Simulation summary

an extra Zr atom in hydrogenated amorphous silicon carbonitride (SiCN:H) with 39% H, charge 0, mean over cells' lowest sites by DFT-r2SCAN (remark: this method missed its lab check; the glass is a bond-switching model) → distance from Zr to its nearest atom 1.93 Å